Within HSE06 on r2SCAN geometries, a Ga atom (bonded to 5 O at 1.83 to 2.17 Å) in In-Ga-O in the amorphous phase (In:Ga at. ratio 1:5) (defect-free, quenched sample 7) (remark: such values missed their lab check; a learned potential made the glass) is found to have a ⁷¹Ga quadrupolar coupling constant C_Q of 20.5 MHz.

Within non-spin-polarized r2SCAN+rVV10//rev-vdW-DF2, the reaction Hf(NH2)Cl* → Hf(NH)Cl* + H* on HfN(100) (remark: the same calculation in rev-vdW-DF2 missed its lab check; these minima needn't be the lowest) is found to have a forward E$_b$ with the local minimum just ahead of the TS on the path as initial state of 0.828 eV and a reverse barrier from the local minimum just after the transition state of 1.756 eV.

Within RPBE//rev-vdW-DF2, CoH(PF$_3$)$_4$ on Si-precovered (6.1 nm⁻²), Si-terminated CoSi$_2$(111) (1.49 nm² cell) (remark: the same calculation in rev-vdW-DF2 missed its lab check on clean surfaces) is found to have an energy of adsorption (negative = exothermic) of 0.34 eV and a ΔE$_{ads}$ relative to the clean surface (positive = weaker adsorption) of 0.07 eV.

A surface Hf atom (bonded to 6 O, and to Cl of the adsorbate; 1.5 Å below the adsorbate-free surface's top heavy atom) beside intact adsorbed SiCl2 on hydroxyl-covered monoclinic HfO$_2$(-111) with OH densities of 2.3 nm⁻² (terminal) and 2.3 nm⁻² (bridging) (coverage 0.76 per nm²) was studied in HSE06 ΔSCF on r2SCAN+rVV10 geometries (remark: its lab check passed, but had no case like this; its calibration, in a metal, may not carry over; at best metastable, as a reacted form is lower; less sure, as electrons probably drifted into a level that the hole pulls down; less sure for a transition metal in a compound), where its Hf 4f7/2 core ionization energy (relative to the vacuum level of the surface with no adsorbate, calibrated using one experimental peak) equals 21.57 eV.

Within RPBE//rev-vdW-DF2, decomposition of adsorbed Mo(CO)6 to adsorbed Mo(CO)5 and adsorbed CO on Mo(321) with 10.8 preadsorbed H atoms per nm² (slab area 1.67 × 10⁻¹⁴ cm² per cell) (remark: the saddle has no imaginary mode on a rigid slab) is found to have a saddle-point energy with respect to the gaseous reactant of -0.39 eV.

a near-interface N vacancy with incorporated O in the Si$_3$N$_4$/Si(001) stack (2.1 Å into the amorphous Si3N4 from interface 1) was studied in HISS (remark: one site in one model; includes a wider rearrangement of the stack; the defect moves or rebonds away from this site; not checked against measurements), where its binding energy E$_b$ referenced to an isolated O atom, positive for a bound state, with the defect charge unchanged at -1 equals 9.87 eV and its energy required to remove O as a free atom with E$_F$ at the bottom of the Si conduction band equals 9.58 eV.

gaseous SiF3(OAc) (name: (acetato)trifluorosilane) was studied in binary-encounter-Bethe (BEB) theory on G0W0 levels//ωB97X-D3(BJ) (remark: not checked against measurements), where its electron energy at the peak of the ionisation cross section equals 102 eV.

A C atom (in C5H7CuO2; bonded to 3 H and C; one of 2 alike) of the adsorbed product of the step O-H* + Cu(acac)2 → O-Cu(acac)* + Hacac on OH-terminated α-cristobalite SiO$_2$(101) bearing 4.9 single Si–OH groups per square nanometer (coverage 0.61 per nm²) was studied in PBEsol ΔSCF on r2SCAN+rVV10 geometries (remark: its lab check passed, but had no case like this; the product may have lower forms), where its C 1s core ionization energy (relative to the vacuum level of the surface with no adsorbate, calibrated using one experimental peak) equals 290.86 eV.

H$_2$F$_3$⁻-mediated Si–N bond breaking in the Si(NHSiH$_3$)(NH$_2$)$_2$-NHSiH$_3$ cluster model of silicon nitride in water (3 further explicit waters, etchant at 1 mol/L, associative path) was studied in ωB97M-V/SMD//B3LYP-D4 (remark: this method missed its lab check), where its electronic energy of the reactant complex relative to the isolated reactants equals -69.3 kJ mol⁻¹, its electronic energy of TS1 (Si–F bond formation) relative to the isolated reactants equals -58.0 kJ mol⁻¹, its electronic energy of INT1 (adduct) relative to the isolated reactants equals -124.7 kJ mol⁻¹, its electronic energy of TS2 (2 H transfers) relative to the separated reactants equals -91.8 kJ mol⁻¹, its electronic energy of the second reaction intermediate (adduct) measured from the reactants at infinite separation equals -149.3 kJ mol⁻¹ and its electronic energy of the third transition state (formation of the Si–F bond) with respect to the isolated reactants equals -113.3 kJ mol⁻¹.

Within PBEsol on HSE06 geometries, an Al–N defect pair ($\mathrm{Al_{Ge}}$–$\mathrm{N_{O}}$) in rutile germanium dioxide (charge +1, spin 1/2, about C1 symmetry, nucleus: Al with 5 O at 1.76 to 1.97 Å and 1 N at 1.89 Å, part of the defect, 1.89 Å from the atom with the most spin) (remark: this charge is never the stable one; the isotropic part lacks core polarization) is found to have an isotropic hyperfine parameter a for ²⁷Al of -11.5 MHz and a ²⁷Al dipolar hyperfine coupling b (A$_∥$ = a$_{iso}$ + 2b) of 1.79 MHz.

the reaction Ti(N(CH3)2)2Cl2* → Ti(N(CH3)2)Cl2* + N(CH3)2* on Al-terminated Al3Ti(110) precovered with 8.6 Cl per nm² (1.4 nm² cell) was studied in RPBE//rev-vdW-DF2 (remark: the surface itself rearranges; the program warned about an electronic state; may include a further rebuilding of the surface; the layer is metastable; only an estimate, as no saddle converged; it binds differently on the clean surface), where its change in transition-state energy from the clean surface, with both energies relative to the gas equals 2.98 eV.

An In atom (bonded to 6 O; 3.75 Å from the defect) at interstitial H (charge +1; as a hydroxyl; nearest metals In at 2.6 Å, In at 2.7 Å, In at 2.8 Å, In at 2.9 Å and Ga at 3.1 Å) in amorphous In-Ga-Zn oxide (In:Ga:Zn = 4:2:3) was studied in r²SCAN (remark: not checked against measurements; a learned potential made the glass; without the cell's charged background, about 0.2 eV higher per unit of positive charge; with the core hole its sign may differ), where its initial-state indium 1s core-electron binding energy minus its mean value in the film without defects equals 0.11 eV and its initial-state In 1s core-level binding energy shift relative to the same atom in the defect-free structure equals 0.18 eV.

Within HSE06, a Mg–H defect pair ($\mathrm{Mg_{Hf}}$–$\mathrm{H_{i}}$) in ordered Hf$_{0.5}$Zr$_{0.5}$O$_2$ (space group Pc) (polar orthorhombic phase, Hf and Zr in alternate (001) planes, charge 0, spin 1/2, about C1 symmetry, nucleus: O with 1 Mg at 2.10 Å, 1 Hf at 2.27 Å and 1 Zr at 2.27 Å, with the most spin) (remark: this charge is never the stable one) is found to have an oxygen-17 hyperfine interaction tensor eigenvalue closest to zero of 78.2 MHz, a principal component of A(¹⁷O) with the second-largest magnitude of 79.7 MHz, a largest-magnitude principal value of the ¹⁷O hyperfine tensor of -298 MHz and a core-polarisation term of the isotropic ¹⁷O HFCC of 107 MHz.

Within r²SCAN, MoSi$_2$ (C11b) (211) twin boundary with W on Si sites (one solute atom per 0.85 nm²) (remark: not checked against measurements) is found to have a free-surface minus interface segregation energy per solute atom (Rice-Wang, negative = embrittling), with the solute at its as-cleaved surface site of 0.90 eV, a ΔW$_{sep}$ (solute at its as-cleaved surface site) of 0.17 J/m² and a ΔE$_{seg}$,surf vs substitutional site in bulk MoSi$_2$, as-cleaved solute position, negative if bound of -2.02 eV.

indium in place of an hafnium atom in amorphous Hf$_{41}$Si$_{11}$N$_{48}$ (mean over sites) was studied in r²SCAN (remark: not checked against measurements; a learned potential made the glass), where its E$_{sub}$ (vs. bulk In and bulk Hf) equals 3.65 eV.

interstitial H in non-crystalline In-Mg oxide of metal ratio In:Mg = 5:1 (charge -1, as a hydroxyl whose O is bonded to In at 2.13 Å, In at 2.14 Å, In at 2.29 Å, with the next O 1.4 Å from H) was studied in r²SCAN (remark: a learned potential made the glass; this method's wavenumbers just missed their lab check), where its harmonic ν(O-H) equals 2067 cm⁻¹, its r(O–H) equals 1.056 Å and its Bader atomic charge of H equals 0.63 e.

Within optB88-vdW//rev-vdW-DF2, CH$_3$ on NiAl(110) with mixed Al/Ni termination and a dmap precoverage of 2.4 per nm² (1.64 nm² cell, dmap: 1-dimethylamino-2-propoxide) (remark: the same calculation in rev-vdW-DF2 missed its lab check on clean surfaces; the layer rearranges into a lower form than its reference; the clean surface's cell may differ in width) is found to have a ΔE$_{ads}$ relative to the clean surface (positive = weaker adsorption) of 0.13 eV.

The reaction O(surface) + F2(g) → 2 F(surface) + 1/2 O2(g) on initially bare rutile SnO2(110), after replacing 1.6 O per nm² by 2 F each (1.29 nm² cell) was studied in rev-vdW-DF2//r2SCAN+rVV10 (remark: not checked against measurements; sensitive to the slab's thickness), where its mean reaction energy between zero coverage and this coverage equals -4.83 eV.

An O atom (bonded to 1 Ga and 3 Zn; to 1 Ga and 2 Zn without the defect; 3.06 Å from the defect) at an O vacancy holding two H (charge 0; as two H on metals; the missing O was bonded to 2 Ga and 1 Zn; nearest metals Ga at 1.7 Å, Ga at 2.9 Å, Ga at 3.1 Å, Zn at 3.6 Å and Ga at 3.7 Å) in amorphous Ga-Zn oxide (Ga:Zn = 1:1) was studied in r²SCAN (remark: not checked against measurements; a learned potential made the glass; includes a lasting rearrangement of the glass; with the core hole its sign may differ), where its initial-state oxygen 1s core-electron binding energy minus its mean value in the film without defects equals 0.31 eV and its initial-state O 1s core-level binding energy shift relative to the same atom in the defect-free structure equals 0.37 eV.

Within HSE06, one In atom replacing Al in the vicinity of the bixbyite-type In$_2$O$_3$(001)/amorphous Al$_2$O$_3$ interface (1.7 Å into the amorphous Al2O3 from interface 1, at a site bonded to 4 O) (remark: one site in one model) is found to have a total spin moment in charge state 0 of 0.00 μ_B, a shortest bond length of the In atom, to O, charge state 0 of 2.026 Å and an IAO partial charge on In (charge state 0) of 1.30 e.

The band of the bend of OH bonded to Ga and In (the 2nd highest in wavenumber of 3 such; one mode per cell) at the reacting site after the step O-H* + O-SiH2(NEt2)* → (O)2SiH2* + HNEt2 (earlier: SiH2(NEt2)2 binds at O-H and loses NEt2 as HNEt2) on amorphous InGaZnO4 with 6.9 OH per nm² (1.2 nm² cell) was studied in r2SCAN+rVV10 (remark: such values missed their lab check in r2SCAN+rVV10; one small patch, and a learned potential made the glass; the product may have lower forms), where its ω$_{harm}$ equals 951 cm⁻¹ and its ω$_{harm}$ (D in place of H) equals 716 cm⁻¹.

Within r2SCAN+rVV10, the reaction H2O(g) → OH* + H* (dissociative adsorption) at two atoms of one trimer (bare As and bare As) on clean InAs(111)B-2×2 (1.92 nm² cell) is found to have a formed O-As bond length in the final state (FS) of 1.80 Å and a formed H-As bond length in the final state (FS) of 1.52 Å.

Within r²SCAN, an O atom (bonded to 2 Ga; to 1 In and 2 Ga without the defect; 3.68 Å from the defect) at an O vacancy holding two H (charge +2; as one H on metal and a hydroxyl; the missing O was bonded to 2 In and 1 Ga; nearest metals Ga at 1.9 Å, In at 2.7 Å, Ga at 3.0 Å, Ga at 3.2 Å and In at 3.4 Å) in In-Ga-O in the amorphous phase (In:Ga at. ratio 1:2) (remark: not checked against measurements; a learned potential made the glass; without the cell's charged background, about 0.2 eV higher per unit of positive charge; with the core hole its sign may differ) is found to have an initial-state oxygen 1s core-electron binding energy minus its mean value in the film without defects of -0.07 eV and an initial-state O 1s core-level binding energy shift relative to the same atom in the defect-free structure of -0.38 eV.

Within r²SCAN, H_i at the 30° Al-core Shockley partial in aluminum arsenide (space group F-43m) (Burgers vector 1/6⟨112⟩, line along ⟨110⟩, glide plane (111), core structure: glide set, with its core atoms paired along the line, one defect per 16.1 Å of line) (remark: this method missed its lab check in Si; includes the potential of a charged line, which depends on the cell) is found to have a segregation energy to the dislocation with E$_F$ at VBM + 0.69 eV, sign chosen so that positive means attraction of 2.27 eV and a segregation energy to the dislocation with E$_F$ at VBM + 1.4 eV, sign chosen so that positive means attraction of 1.09 eV.

Within r2SCAN+rVV10//rev-vdW-DF2, NH$_2$NH on Ru(0001) with 1.3 chd nm⁻² preadsorbed (1.59 nm² cell, chd: 1,3-cyclohexadiene) (remark: the same calculation in rev-vdW-DF2 missed its lab check on clean surfaces; the search may have missed a lower arrangement of the layer) is found to have a formation energy w.r.t. NH$_3$(g) + H$_2$(g) of 0.32 eV.

Within optB86b-vdW on r2SCAN geometries, Cd dissolved in divanadium nitride (space group P-31m) (rich limits set by the pure elements or spontaneous vacancies, ignoring other compounds) (remark: the same calculation in r2SCAN missed its lab check) is found to have an activation energy for V-vacancy-mediated diffusion at equilibrium under V-rich conditions, referenced to the most stable site of 5.13 eV and an equilibrium E$_a$ for V-vacancy-assisted diffusion from the ground-state site, N-rich of 3.48 eV.

Within binary-encounter-Bethe (BEB) theory on Hartree-Fock orbitals with an ωB97M-V threshold, gaseous Ru(EtCp)Et(CO) (name: carbonyl(ethyl)(ethylcyclopentadienyl)ruthenium) (remark: not checked against measurements) is found to have a total ionization cross section at an incident electron energy of 8 eV of 0.106 Å², a total ionization cross section at an incident electron energy of 10 eV of 0.987 Å² and a total ionization cross section at an incident electron energy of 12 eV of 2.39 Å².

the 180° domain wall on (10-10) in R3c LiNbO3 (the X wall, at -1% biaxial strain across the polar axis) was studied in r2SCAN+rVV10 (remark: not checked against measurements; the cell's two walls differ), where its zero-barrier field for rigid domain-wall motion at 0 K equals 4.3 MV/cm.

Within RPBE on r2SCAN geometries, Si incorporated on the Zr sublattice ($\mathrm{Si_{Zr}}$) in zirconium carbide (space group Fm-3m) (remark: not checked against measurements) is found to have a solution energy of Si relative to bulk Si and bulk Zr of 5.40 eV.

Within transition-state theory on r2SCAN+rVV10 with RPBE's prefactor, a single tantalum adatom on nickel (111) subjected to 1.5% in-plane biaxial compression (remark: not checked against measurements; only a scale, as the barrier is under 3 kT) is found to have a single-path hopping rate in the most favourable direction at 250 °C of 2.3e+11 s⁻¹ and a single-path hopping rate in the most favourable direction at 400 °C of 3.9e+11 s⁻¹.

initially clean InP(110) after adsorption of 0.7 O atoms per nm² (1.47 nm² cell) was studied in HSE06//r2SCAN+rVV10 (remark: r2SCAN+rVV10 missed its lab check on level shifts; this coverage is unstable against its neighbours, or a lower structure was missed), where its vacuum potential energy step change from the unmodified surface, relative to the deep-slab potential equals 0.27 eV.

Ni incorporated on the Si sublattice ($\mathrm{Ni_{Si}}$) in sinoite (disilicon dinitride oxide) (net spin 5 μB at charge +1 and 4 μB at charge 0) was studied in DD-r2SCAN (remark: the spin is unsure), where its mass-weighted structural difference ΔQ = (Σ m$_i$ ΔR_i²)^½ between charge states +1 and 0 equals 1.67 amu^½ Å and its peak atomic displacement for the +1/0 charge-state pair equals 0.13 Å.